Calculated properties

## gas-phase reaction SiMe3(SH) → SiMe3 + SH
PBE0-D3(BJ) results
initial-state Si-S bond length for the ligand that is lost: 2.159 angstrom
total Mayer-Wiberg bond order to the leaving ligand: 0.93
relaxed force constant of the breaking bond: 221 N/m
total Bader charge of the departing ligand in the reactant complex: -0.72 e
electronic dissociation energy to unrelaxed fragments: 396 kJ/mol

## gas-phase reaction SiCl3(StBu) → SiCl3 + StBu
PBE0-D3(BJ) results
initial-state Si-S bond length for the ligand that is lost: 2.092 angstrom
total Mayer-Wiberg bond order to the leaving ligand: 1.01
relaxed force constant of the breaking bond: 267 N/m
total Bader charge of the departing ligand in the reactant complex: -0.62 e
electronic dissociation energy to unrelaxed fragments: 366 kJ/mol